{"formula": "Ba2CrTe3", "sg": "#62", "xc": "r2SCAN+rVV10", "computed band gap with SOC [eV]": 0.00}
{"formula": "MgHfTeO6", "sg": "#163", "xc": "HSE06", "computed direct band gap [eV]": 4.74, "computed band gap with SOC [eV]": 4.74, "computed smallest same-k valence-to-conduction gap with SOC [eV]": 4.74}